Simulation summary

GFN1-xTB (tight binding) predicts that GeBi2Te4 (R-3m) (uniaxial [0001] strain of -1.5%, laterally clamped) has a lowest zone-center optical phonon frequency (negative if imaginary) of -150.5 1/cm. r²SCAN predicts that AcHgO6I (P312) (-3% biaxial strain in the (0001) plane) (remark: without LO-TO splitting) has a highest-frequency Γ mode without LO–TO splitting of 725 1/cm.